Computed values

With DFT (LDA), we obtain for the (010) surface of monoclinic ZrO2 (P21/c) (7.8 Å film) (remark: doubtful: the cell's symmetry or starting geometry may have kept it from a lower structure) an ionization potential of 3.87 eV.
With DFT (PBEsol), we obtain for a 2D slab of rhombohedral Bi₂S₃ (R-3m) (2 layers) an ionization potential of 6.07 eV.